formula; symmetry; functional; remark; ΔE_mix vs. P6422 ZnTe and P6422 ZnSe [meV/atom]
Zn3TeSe2; I2_12_12_1; HSE12; doubtful: it includes the strain energy of another functional's geometry; 21.46